low-cristobalite SiO2 (101) facet terminated by single silanols at 4.9/nm², C atom (in a molecule with no bond to the surface; bonded to 3 H and N; one of 4 alike) of intact adsorbed Hf(NEtMe)4, coverage 0.61 × 10¹⁴ cm⁻² / r2SCAN+rVV10 (remark: at best metastable, as a reacted form is lower) / shortest C-H bond distance: 1.09 angstrom / length of the longest carbon–hydrogen bond: 1.10 angstrom / C–N bond length: 1.45 angstrom / vertical distance above the highest heavy atom of the adsorbate-free surface: 5.7 angstrom